Mg₃YLu₂Ir₂Au in Amm2 was studied in r²SCAN, where its average distance from Lu to its 11 nearest neighbors equals 3.124 angstrom.